First-principles data

* Ca₃Ir(CN)₃ (space group P6₃/m): DFT (r2SCAN) magnitude of e²qQ/h at the Ir site 571 MHz, highest-frequency Ir NQR line 285 MHz, principal EFG component V_zz at the C site -5.07 ×10²¹ V/m², electric field gradient asymmetry η at the carbon nucleus 0.23
* SrIrIn6 (space group Pmma): DFT (r2SCAN) magnitude of e²qQ/h at the Ir site 102 MHz, highest-frequency Ir NQR line 55.1 MHz
* C19H10AuClF4NPS (space group P-1): r2SCAN+rVV10 magnitude of e²qQ/h at the Au site 818 MHz, highest-frequency Au NQR line 409 MHz
* MnNi14Ir (space group Amm2): DFT (r2SCAN) magnitude of e²qQ/h at the Ir site 30.7 MHz, highest-frequency Ir NQR line 15.6 MHz
* barium hexafluoroiridate(IV) (space group R3̄): DFT (r2SCAN) magnitude of e²qQ/h at the Ir site 835 MHz, highest-frequency Ir NQR line 418 MHz
* HgOsCl₆ (space group C2/c): r2SCAN+rVV10 magnitude of e²qQ/h at the Os site 357 MHz, highest-frequency Os NQR line 182 MHz
* SrAuZn (space group Pnma): DFT (r2SCAN) magnitude of e²qQ/h at the Au site 171 MHz, highest-frequency Au NQR line 85.8 MHz
* K₃AuSe₂ (space group R3̄c): r2SCAN+rVV10 magnitude of e²qQ/h at the Au site 719 MHz, highest-frequency Au NQR line 360 MHz
* C11H14AuCl4NOS (space group P-1): r2SCAN+rVV10 magnitude of e²qQ/h at the Au site 26.1 MHz, highest-frequency Au NQR line 14.9 MHz
* ThAu2Ge2 (space group I4/mmm): DFT (r2SCAN) magnitude of e²qQ/h at the Au site 171 MHz, highest-frequency Au NQR line 85.5 MHz
* Li₂LaNpO₂Se₂ (space group P4mm): DFT (r2SCAN) magnitude of e²qQ/h at the La site 40.8 MHz, highest-frequency La NQR line 8.75 MHz, principal EFG component V_zz at the O site -0.79 ×10²¹ V/m², electric field gradient asymmetry η at the oxygen nucleus 0.59, magnitude of e²qQ/h at the O site 0.490 MHz, highest-frequency O NQR line 0.139 MHz
* GdOs2Si2 (space group I4/mmm): DFT (r2SCAN) magnitude of e²qQ/h at the Os site 387 MHz, highest-frequency Os NQR line 193 MHz